Calculated properties

r²SCAN molecular dynamics predicts that the recoil ejection of HfCl2 from the surface of Cl-exchanged hydroxylated monoclinic HfO$_{2}$(-111) slab with 2.3 terminal and 2.3 bridging OH nm⁻² and 3.1 Cl nm⁻² in place of OH (HfCl$_{2}$ (bridging ligands included) given a 18.42 eV kick normal to and out of the surface, 5 Hf-O and 3 Cl-Hf bonds to the surface, Hf lying 1.83 Å below the top atom, 1.31 nm² lateral cell, 0 K, one MD run, desorbing fragment = kicked atoms with retained ligands, minus any fragments that broke loose) has a magnetic moment within the departing fragment's atomic spheres (at 14.8 fs) of 0.00 μB, a magnetic moment within the departing fragment's atomic spheres (at 29.8 fs) of 0.00 μB, a magnetic moment within the departing fragment's atomic spheres (at 46.3 fs) of 0.00 μB, a magnetic moment within the departing fragment's atomic spheres (at 65.8 fs) of 0.00 μB, a magnetic moment within the departing fragment's atomic spheres (at 88.3 fs) of 0.00 μB and a magnetic moment within the departing fragment's atomic spheres (at 116.8 fs) of 0.00 μB.